r2SCAN run on RhP [Pnma] finished: electron-phonon coupling constant λ = 0.655, electrons' mean free path at 300 K = 3.487 nm
r2SCAN run on TiIrRuCu [Pmmm] finished: electron-phonon coupling constant λ = 0.438, electrons' mean free path at 300 K = 4.397 nm